DFT results

| compound | space group | case | functional | result |
|---|---|---|---|---|
| Sr3Ga2N4 | Pnna | - | DFT (r2SCAN) | high-frequency relative permittivity 5.54; lowest optical phonon frequency ω_opt(Γ) 35 cm^-1; maximum zone-center phonon frequency with LO-TO splitting 647 cm^-1; mean polar phonon frequency 67 cm^-1 |
| SrAu5 | P6/mmm | - | r2SCAN+rVV10 | spectral bandwidth of optical hyperbolicity 0.00 eV; C* (CIE L*C*h) 11; L* 81; a* 5; b* 10; minimum plasma energy over polarizations 4.99 eV |
| TlAu2InS4 | P2/m | temperature: 300 | Boltzmann equation in PET-MAD, on a structure that the potential relaxed and DFT didn't | direction-averaged lattice thermal conductivity at 300 K from the phonon BTE with a machine-learning interatomic potential 3.94 W/m·K; lattice thermal conductivity along the most conductive direction at 300 K from the Boltzmann transport equation with a machine-learned potential 7.01 W/m·K; lowest directional lattice thermal conductivity at 300 K from the Boltzmann transport equation with a machine-learning interatomic potential 2.38 W/m·K; κL,max/κL,min at 300 K (MLIP, BTE) 2.94; direction-averaged LTC in the isotopically pure limit at 300 K (MLP-based phonon BTE) 3.94 W/m·K; average fractional linewidth Γ/ω at T = 300 K from the phonon BTE with an ML potential 2.7 % |
| Al2MgSe4 | R-3m | - | HSE06+D3 | calculated Eg 2.26 eV |